Computed values

Calculations on Im-3m Mo(110) on Pnma CaZrO3(100) with r²SCAN+rVV10 yield a shortest distance across of 2.16 Å and an interface dipole of 1.58 eV.